Computed values

Formula, Theory, Br-Si distance in the transition state (breaking bond) [Å], Magnitude of the transition state's imaginary frequency (rigid slab) [cm-1], Net Bader charge on the adsorbate in the transition state [e], Zero-point correction to the forward barrier [eV]
"loss of one Br atom from adsorbed SiBr3I to the surface, forming SiBr2I* and Br*, on Si-terminated TiSi2 (C54) (111)", rev-vdW-DF2, 2.46, 55, -0.34, -0.02